| Formula | Symmetry | Case | Theory | Result |
|---|---|---|---|---|
| AlSc<sub>3</sub> | #221 | - | DFT-PBEsol | calculated bandgap energy 0.00 eV |
| MoN | P63/mmc | - | DFT-PBEsol | electronic DOS in a window of about ±0.2 eV centered on the Fermi energy 0.375 states/eV per atom |
| germanium ditelluride | #164 | with the lattice vectors of SiTe<sub>2</sub> | rVV10 | electronic DOS in a window of about ±0.2 eV centered on the Fermi energy 0.825 states/eV per atom; ⟨v<sub>F</sub>⟩ 5.943 10⁵ m/s |
| InSb<sub>2</sub>AlP<sub>3</sub>As | #38 | - | DFT-HSE06 | electronic DOS in a window of about ±0.4 eV centered on the Fermi energy 0.353 states/eV per atom |
| strontium hexafluorogermanate | #225 | +2.4% biaxial strain parallel to (111), zero out-of-plane strain | rev-vdW-DF2 | total energy per atom referenced to zero strain 5.868 meV/atom; ⟨σ<sub>∥</sub>⟩ (tension positive) 2.345 GPa |
| In<sub>2</sub>Mg<sub>6</sub>Sr | #123 | - | DFT-PBEsol | average volume per atom 25.4 Å^3/atom |
| InAgTiZr | #99 | with the lattice vectors of ZrTiCuIn | WC | electronic DOS in a window of about ±0.2 eV centered on the Fermi energy 0.763 states/eV per atom |
| PtIrW<sub>2</sub> | #65 | - | SCAN | electronic DOS in a window of about ±0.2 eV centered on the Fermi energy 0.497 states/eV per atom; ⟨v<sub>F</sub>⟩ 5.422 10⁵ m/s |